Mg₃Mo₂WRh₆ (Cmmm, #65) by DFT-PBEsol → near-Fermi-level density of states (DOS, window half-width ≈ 0.4 eV) 0.620 states/eV per atom, Hill-averaged shear modulus GH 99.56 GPa, E_Hill 251.6 GPa, max. Γ phonon freq. (computed cell) 334.4 cm^-1, mixing energy relative to MgWRh₂ and MgMoRh₂ in the P4/mmm structure -2.478 meV atom⁻¹, Hill-averaged Poisson ratio 0.263
Zr2Ag (Immm) by DFT-PBEsol → near-Fermi-level density of states (DOS, window half-width ≈ 0.4 eV) 0.786 states/eV per atom, max. Γ phonon freq. (computed cell) 211.0 cm^-1
Sn₂GeSi₆C (Cm, #8) by DFT-r2SCAN → near-Fermi-level density of states (DOS, window half-width ≈ 0.4 eV) 0.072 states/eV per atom, max. Γ phonon freq. (computed cell) 571.4 cm^-1, mixing energy relative to Ge₃Si₆C and Sn₃Si₆C in the Cm structure 52.52 meV atom⁻¹
V₃Mo₃Al₂C₄ (P3̄m1, #164) by DFT-r2SCAN → near-Fermi-level density of states (DOS, window half-width ≈ 0.4 eV) 0.659 states/eV per atom
Pd₂Pt₂Ge (Pm, #6) by DFT-HSE06 → near-Fermi-level density of states (DOS, window half-width ≈ 0.4 eV) 0.394 states/eV per atom, mixing energy relative to Pd₄Ge and Pt₄Ge in the Cmmm structure -6.179 meV atom⁻¹
Ba₂Ag₆SnPb (Amm2, #38) by optPBE-vdW → near-Fermi-level density of states (DOS, window half-width ≈ 0.4 eV) 0.478 states/eV per atom
platinum monoxide (PtO) (P4₂/mmc, #131) by TASK → near-Fermi-level density of states (DOS, window half-width ≈ 0.4 eV) 0.151 states/eV per atom
Ba4MgZn3Ge4 (I-42m) by PBEsol+SOC → near-Fermi-level density of states (DOS, window half-width ≈ 0.4 eV) 0.220 states/eV per atom
Co₂NiSi₃P₆ (C2, #5), at 8 GPa by DFT (LDA) → near-Fermi-level density of states (DOS, window half-width ≈ 0.4 eV) 0.441 states/eV per atom
antiperovskite Sc₃InN (Pm3̄m, #221) by optPBE-vdW → near-Fermi-level density of states (DOS, window half-width ≈ 0.4 eV) 0.487 states/eV per atom
Ti₄Cr₄C₃N (I4mm, #107) by DFT-HSE06 → near-Fermi-level density of states (DOS, window half-width ≈ 0.4 eV) 0.268 states/eV per atom
VMnAs (P4/nmm, #129) by DFT (LDA) → near-Fermi-level density of states (DOS, window half-width ≈ 0.4 eV) 0.778 states/eV per atom, largest single-site spin moment (m_max) 3.116 μ_B